First-principles data

Q: What does TM give for LaNaO4V (space group P4/nmm, #129) (under uniaxial strain of -2.25% in the [001] direction, other dimensions fixed) (remark: not the ground state)?
A: The largest spin moment on one atom is 0.922 μB.

Task: estimate the r2SCAN result for AlBN2 (space group Pmn21, #31).
Answer: calculated band gap 4.91 eV

Q: What does r2SCAN give for Ca3SSe2 (space group Immm, #71)?
A: The calculated band gap is 2.55 eV.

Task: estimate the r2SCAN result for Sn2Ge3Se2TeS2 (space group Cm).
Answer: volume 25.6 Å³/atom

Q: What does HSE12 give for SnTe2 (tin ditelluride) (space group P-3m1, #164)?
A: The calculated band gap is 0.00 eV.

Task: estimate the PET-OMat-S (machine-learned potential) result for PdRuSc2 (space group P4/mmm, #123).
Answer: shear modulus (Hill average) 53.20 GPa, Young's modulus (Hill average) 139.1 GPa, elastic constant C11 213.4 GPa, elastic constant C12 73.82 GPa, elastic constant C13 80.97 GPa and elastic constant C33 185.3 GPa

Q: What does r2SCAN give for Co2N (dicobalt nitride) (space group Pnnm, #58) (remark: without LO-TO splitting)?
A: The highest zone-center phonon frequency is 614 cm-1.

Q: What does PBEsol give for Al2Pt5Zn (space group Cmmm, #65)?
A: The calculated band gap is 0.00 eV.